PrAlGe2 (P-3m1); r2SCAN; bulk modulus: 74 GPa
LiPd$_{6}$As (I4/mmm, No. 139); r2SCAN; density: 10.48 g/cm³; energy above competing phases: 8 meV/atom; cohesive energy: 3.98 eV/atom; states at Fermi level: 0.60 per eV per atom
Ca3Ta2O8 (I41/a), interstitial Ga; the study of a defect (r2SCAN, against HSE06's band edges); defect's formation energy in mid-gap, under the growth that favours it: 1.35 eV; interstitial's formation energy in mid-gap, from its element: 1.35 eV
V$_{2}$Sb (Pmmn, No. 59), spin-unpolarized; r2SCAN; formation energy: -0.13 eV per atom
Mg$_{2}$HgSe$_{3}$ (Cmc2$_{1}$, No. 36); G₀W₀@r2SCAN (with r2SCAN's spin-orbit coupling added); calculated least direct gap by G0W0 with spin-orbit coupling: 2.76 eV; calculated excess of the least direct gap over the band gap by G0W0 with spin-orbit coupling: 0.00 eV
UFeAl$_{2}$ (Cmcm, No. 63); r2SCAN; formation energy: -0.28 eV per atom
LaVO$_{4}$ (lanthanum vanadate) (P2$_{1}$/c, No. 14); a learned potential, on slabs that it relaxed and DFT didn't; mean surface energy of the equilibrium shape, from slabs that a learned potential relaxed and DFT didn't: 0.79 J/m²; share of the equilibrium shape on its main form of face, from slabs that a learned potential relaxed and DFT didn't: 41 %; flatness of the equilibrium shape, from slabs that a learned potential relaxed and DFT didn't: 1.1; elongation of the equilibrium shape, from slabs that a learned potential relaxed and DFT didn't: 1.42; sphericity of the equilibrium shape, from slabs that a learned potential relaxed and DFT didn't: 0.888
MnSn$_{2}$I$_{6}$ (C2/m, No. 12); optB88-vdW; largest atomic moment: 4.39 μB; magnetisation: 0.00 T; lead of parallel spins over the best other order: -11 meV per magnetic atom
CrGe$_{53}$ (F-43m, No. 216); r2SCAN; volume: 22.9 Å³ per atom
inverse trirutile Cr2WO6 (P42/mnm), (110) surface; r2SCAN+U; ionization energy: 6.78 eV
LiAuS (Fddd); r2SCAN; electronic permittivity by r2SCAN: 6.42
Ti$_{3}$B$_{3}$N (Cmcm, No. 63), compare: mixture; PBEsol; volume in PBEsol: 9.25 Å³ per atom; formation energy in PBEsol: -1.297 eV per atom
La$_{2}$FeC (Immm, No. 71); r2SCAN+rVV10; volume: 25.4 Å³ per atom
Sc$_{6}$IrO$_{12}$ (R-3, No. 148); r2SCAN+rVV10; formation energy: -3.25 eV per atom
ScHfSb (P4/nmm, No. 129); r2SCAN+rVV10; magnetic moment: 0.00 μB per atom
ScRh$_{36}$Sn$_{23}$ (R3, No. 146); r2SCAN; volume: 17.8 Å³ per atom